Computed values

Within r2SCAN, an O atom (neighbours Ga at 1.87 Å (which has 4 O), In at 2.15 Å (5 O), In at 2.26 Å (5 O), In at 2.27 Å (5 O); 2.49 Å from the defect) at interstitial H (charge -1; as H on metal; nearest metals In at 1.9 Å, In at 2.1 Å, In at 2.8 Å, In at 2.8 Å and Zn at 2.9 Å) in reduced-density amorphous InGaZnO$_{4}$ (ρ = 4.75 g cm⁻³) (remark: such values missed their lab check; a learned potential made the glass; the structure isn't a minimum in HSE06; usually not the lowest form at this charge) is found to have a quadrupole coupling C_Q of ¹⁷O of 1.79 MHz and a field-gradient asymmetry η of 0.74.